Within SCAN, Al₇N₂P₃As₂ (space group Imm2, no. 44) (remark: doubtful: it includes the strain energy of another functional's geometry) is found to have an energy of formation of -0.71 eV per atom.